Simulation summary

r2SCAN+rVV10 predicts that the reaction [C4H10O3P]* + Ru(tmm)(CO)3 → [C4H10O3P]Ru(tmm)(CO)2* + CO (Ru(tmm)(CO)3 = tricarbonyl(trimethylenemethane)ruthenium) at a full inhibitor layer of butylphosphonic acid (bound by BuPO3H2 → PC4H10O3* + ½ H2; 5.6 per nm²) on pristine TiN(100) (1.78 nm² supercell) (remark: not checked against measurements; from a constrained structure, not a true saddle) has a ΔE‡ relative to the separated reactants of 8.87 eV.
optB88-vdW//r2SCAN+rVV10 gives the reaction N-H* + Hf(NMe2)4 → N-Hf(NMe2)3* + HNMe2 (Hf(NMe2)4 = tetrakis(dimethylamido)hafnium) at a full inhibitor layer of acetic acid (bound by AcOH + NH2* → C2H3O2* + NH3; 4.3 per nm²), less one molecule per cell, on a-Si3N4 slab terminated by NH2 (4.3 nm⁻²) and NH (4.3 nm⁻²) (1.16 nm² supercell) (remark: not checked against measurements; its edge-sharing tetrahedra may be unusually reactive; one patch of a glass that a learned potential made; the slab has a lower form) a ΔE‡ relative to the separated reactants of -0.09 eV, an activation barrier from the adsorbed state of 1.20 eV, an increase in TS energy caused by the inhibitor, relative to the uninhibited surface, each at its best site of 0.85 eV, a ΔE_r for forming the adsorbed products from the non-interacting reactants of -1.14 eV and a ΔE, separated reactants → separated products of -0.97 eV.
rev-vdW-DF2//r2SCAN+rVV10 predicts that the reaction [C2H3O2]* + HfCl4 → Cl* + [C2H3O2]HfCl3* at a full inhibitor layer of acetic acid (bound by AcOH → C2H3O2* + ½ H2; 7.6 per nm²), less one molecule per cell, on bare Ru(0001) surface (1.57 nm² supercell) (remark: not checked against measurements; a higher saddle may lie on the way) has a ΔE‡ relative to the separated reactants of -0.28 eV and an activation barrier from the adsorbed state of 0.54 eV.
HSE06-D3(BJ)//r2SCAN+rVV10 predicts that the reaction O-H* + MoO2Cl2 → O-MoOCl2(OH)* at a full inhibitor layer of bis(dimethylamino)dimethylsilane (bound by SiMe2(NMe2)2 + H* → SiC4H12N* + C2H7N; 3.1 per nm²), less one molecule per cell, on a-Ta2O5 with a surface OH coverage of 4.7 per nm² (1.27 nm² supercell) (remark: not checked against measurements; one patch of a glass that a learned potential made; other bonds change too; the slab has a lower form) has a ΔE‡ relative to the separated reactants of 0.08 eV, an activation barrier from the adsorbed state of 0.64 eV, an increase in TS energy caused by the inhibitor, relative to the uninhibited surface, each at its best site of 1.82 eV and a ΔE_r for forming the adsorbed products from the non-interacting reactants of -0.87 eV.
rev-vdW-DF2//r2SCAN+rVV10 predicts that the reaction Mo(NtBu)2(NMe2)2 → Mo(NtBu)(NMe2)2* + NtBu* (Mo(NtBu)2(NMe2)2 = bis(tert-butylimido)bis(dimethylamido)molybdenum) at a full inhibitor layer of butanal (bound by butanal → C4H7O* + ½ H2; 4.0 per nm²), less one molecule per cell, on bare W(110) surface (1.48 nm² supercell) (remark: not checked against measurements; an unconfirmed saddle; its electronic state is in doubt) has a ΔE‡ relative to the separated reactants of 1.63 eV, an activation barrier from the adsorbed state of 2.50 eV and an increase in TS energy caused by the inhibitor, relative to the uninhibited surface, each at its best site of 6.08 eV.
rev-vdW-DF2//r2SCAN+rVV10 predicts that the reaction [C8H20NSi]* + HfCl4 → Cl* + [C8H20NSi]HfCl3* at a full inhibitor layer of butyl(dimethylamino)dimethylsilane (bound by SiMe2(nBu)(NMe2) → SiC8H20N* + ½ H2; 1.3 per nm²) on bare Cu(111) (1.48 nm² cell) (remark: not checked against measurements) has a ΔE‡ relative to the separated reactants of 0.64 eV, an activation barrier from the adsorbed state of 1.14 eV and a ΔE_r for forming the adsorbed products from the non-interacting reactants of 0.40 eV.
r2SCAN+rVV10 predicts that the reaction Mo(CO)6 → Mo(CO)5* + CO at a full inhibitor layer of butylphosphonic acid (bound by BuPO3H2 + OH* → PC4H10O3* + H2O; 3.4 per nm²), less one molecule per cell, on amorphous SiO2 with 4.1 OH per nm² (1.45 nm² cell) (remark: not checked against measurements; from a constrained structure, not a true saddle; one patch of a glass that a learned potential made; the slab has a lower form) has a ΔE‡ relative to the separated reactants of 1.42 eV, an activation barrier from the adsorbed state of 2.28 eV and an increase in TS energy caused by the inhibitor, relative to the uninhibited surface, each at its best site of 1.05 eV.
ωB97M-V//r2SCAN+rVV10 predicts that the reaction O-[C2H6ClSi]* + MoO2Cl2 → O-MoOCl2(O[C2H6ClSi])* at a full inhibitor layer of dichlorodimethylsilane (bound by SiMe2Cl2 + H* → SiC2H6Cl* + HCl; 3.6 per nm²), less one molecule per cell, on a-Al2O3 with a surface OH coverage of 7.2 per nm² (1.11 nm² supercell) (remark: not checked against measurements; one patch of a glass that a learned potential made; the slab has a lower form) has a ΔE‡ relative to the separated reactants of 0.21 eV, an activation barrier from the adsorbed state of 0.90 eV and a ΔE_r for forming the adsorbed products from the non-interacting reactants of -1.12 eV.
rev-vdW-DF2//r2SCAN+rVV10 predicts that the reaction O-H* + WF6 → O-WF5* + HF on a-HfO2 with a surface OH coverage of 6.7 per nm² (1.19 nm² supercell) (remark: r2SCAN+rVV10 missed its lab check on barriers; a higher saddle may lie on the way; a lower path may exist; one patch of a glass that a learned potential made) has a ΔE‡ relative to the separated reactants of -0.95 eV.
r2SCAN+rVV10 predicts that the reaction Si-CH3 + NH3 → Si-NH2 + CH4 of one molecule with one Si-CH3 bond in organosilicate glass (SiCOH) with CH3/Si = 2/3 (Si27C18O45H54 model) (one representative site, d(Si–C) = 1.83 Å, attacked Si bound to 3 O + 1 C, leaving C to 3 H + 1 Si, ∠Si–C–X = 108°, 111°, 113°) (remark: barely checked against measurements; the glass is a bond-switching model; probably about 0.2 eV too low, to judge by coupled cluster on molecules) has a transition-state energy relative to the gas-phase molecule and pristine glass of 2.25 eV and a barrier to reaction from the molecule's energetically most favourable state beside the bond of 2.55 eV.
optB88-vdW//r2SCAN+rVV10 predicts that the reaction Mo(MeCp)(CO)2(NO) → O* + C8H7MoNO2* (Mo(MeCp)(CO)2(NO) = dicarbonyl(methylcyclopentadienyl)(nitrosyl)molybdenum) at a full inhibitor layer of acetylacetone (enol) (bound by Hacac → C5H7O2* + ½ H2; 3.3 per nm²) on bare Mo(110) surface (1.54 nm² supercell) (remark: not checked against measurements; a higher saddle may lie on the way; the inhibitors move aside, over an unknown barrier) has a ΔE‡ relative to the separated reactants of 1.71 eV, an activation barrier from the adsorbed state of 2.48 eV and an increase in TS energy caused by the inhibitor, relative to the uninhibited surface, each at its best site of 7.69 eV.